DFT results

LAK ΔSCF on r²SCAN geometries predicts that an In atom (neighbours O at 2.10, 2.17, 2.18, 2.20, 2.33 and 2.49 Å; nearest metal Zn at 3.01 Å; 2.93 Å from the defect) at interstitial H (charge +1; as a hydroxyl; nearest metals Zn at 2.5 Å, In at 2.8 Å, In at 2.9 Å, In at 3.0 Å and In at 3.0 Å) in amorphous indium gallium zinc oxide with an atomic ratio of In:Ga:Zn = 10:1:1 (remark: not checked against measurements; a learned potential made the glass; the structure isn't a minimum in HSE06; includes a lasting rearrangement of the glass; without the cell's charged background, about 0.2 eV higher per unit of positive charge) has a ΔE_B(In 3d) with respect to the pristine-film In average of 0.48 eV. HSE06 ΔSCF on r²SCAN geometries predicts that an In atom (neighbours O at 2.04, 2.04, 2.06 and 2.06 Å; nearest metal Ga at 3.16 Å; 2.24 Å from the defect) at an O vacancy (charge +2; the missing O was bonded to 2 In and 2 Zn; nearest metals Zn at 2.2 Å, In at 2.2 Å, Zn at 2.6 Å, In at 2.6 Å and Ga at 3.3 Å) in amorphous indium gallium zinc oxide with an atomic ratio of In:Ga:Zn = 5:1:6 (remark: not checked against measurements; a learned potential made the glass; without the cell's charged background, about 0.2 eV higher per unit of positive charge) has a ΔE_B(In 3d) with respect to the pristine-film In average of 0.76 eV. HSE06 ΔSCF on r²SCAN geometries gives the metal atom (of those within 4 Å) whose 1s level changes most at an O vacancy (charge +2) in amorphous form of In2O3 (remark: not checked against measurements; a learned potential made the glass; without the cell's charged background, about 0.2 eV higher per unit of positive charge; some sites aren't minima in HSE06; some sites include a lasting rearrangement of the glass) an In 3d XPS binding-energy shift from the element's average in the defect-free film (mean over 29 In-occupied sites) of 0.39 eV, a lowest In 3d binding energy shift among 29 In sites with respect to the In average in the defect-free film of -0.17 eV, an In 3d core-level binding energy shift relative to the In average in the defect-free film (maximum over 29 sites where the atom is In) of 0.90 eV, an In 3d XPS binding-energy shift from the element's average in the defect-free film (mean over the 6 sites 4-fold coordinated by O) of 0.48 eV and an In 3d XPS binding-energy shift from the element's average in the defect-free film (mean over the 21 sites 5-fold coordinated by O) of 0.36 eV. HSE06 ΔSCF on r²SCAN geometries predicts that a metal with a share of the trapped electrons at an O vacancy holding one H (charge -1; with two electrons trapped on metals) in low-density amorphous InGaZnO4 (4.75 g/cm³) (remark: not checked against measurements; a learned potential made the glass; without the cell's charged background, about 0.2 eV higher per unit of positive charge; most sites may ionize in a larger cell; some sites aren't minima in HSE06; some sites include a lasting rearrangement of the glass; most sites are probably less stable than at charge +1) has an In 3d XPS binding-energy shift from the element's average in the defect-free film (mean over the 3 sites 5-fold coordinated by O) of -0.49 eV. r²SCAN ΔSCF predicts that an In atom (with a share of the trapped electrons; neighbours O at 2.12, 2.14, 2.21 and 2.33 Å; nearest metal In at 2.91 Å; 1.77 Å from the defect) at an O vacancy (charge 0; the missing O was bonded to 2 In and 1 Ga; nearest metals In at 1.3 Å, In at 1.8 Å, Ga at 2.9 Å, Zn at 3.3 Å and Zn at 3.5 Å) in amorphous indium gallium zinc oxide with an atomic ratio of In:Ga:Zn = 1:3:2 (remark: not checked against measurements; a learned potential made the glass) has a ΔE_B(In 3d) with respect to the pristine-film In average of -0.24 eV. r²SCAN ΔSCF predicts that an In atom (neighbours O at 2.01, 2.09, 2.09 and 2.11 Å; nearest metal In at 3.11 Å; 2.25 Å from the defect) at an O vacancy (charge +2; the missing O was bonded to 2 In and 2 Zn; nearest metals Zn at 2.1 Å, In at 2.3 Å, In at 2.3 Å, Zn at 2.4 Å and Zn at 3.5 Å) in amorphous indium gallium zinc oxide with an atomic ratio of In:Ga:Zn = 2:1:3 (remark: not checked against measurements; a learned potential made the glass; without the cell's charged background, about 0.2 eV higher per unit of positive charge) has a ΔE_B(In 3d) with respect to the pristine-film In average of 0.53 eV. LAK ΔSCF on r²SCAN geometries gives an In atom (with a share of the trapped electrons; neighbours O at 2.06, 2.21, 2.22 and 2.24 Å; nearest metal In at 3.01 Å; 1.94 Å from the defect) at an O vacancy (charge 0; the missing O was bonded to 3 In; nearest metals In at 1.8 Å, In at 1.9 Å, In at 2.4 Å, Zn at 3.0 Å and In at 3.8 Å) in indium zinc oxide (amorphous, 5 In per 1 Zn) (remark: not checked against measurements; a learned potential made the glass) a ΔE_B(In 3d) with respect to the pristine-film In average of -0.22 eV. r²SCAN ΔSCF gives an In atom (with a share of the trapped electrons; neighbours O at 2.08, 2.23, 2.41 and 2.45 Å; nearest metal Ga at 2.70 Å; 1.87 Å from the defect) at an O vacancy (charge 0; the missing O was bonded to 1 In and 2 Ga; nearest metals Ga at 1.5 Å, In at 1.9 Å, Ga at 2.4 Å, In at 3.2 Å and Ga at 3.6 Å) in amorphous In-Ga oxide (In:Ga = 1:2) (remark: not checked against measurements; a learned potential made the glass) a ΔE_B(In 3d) with respect to the pristine-film In average of -0.06 eV.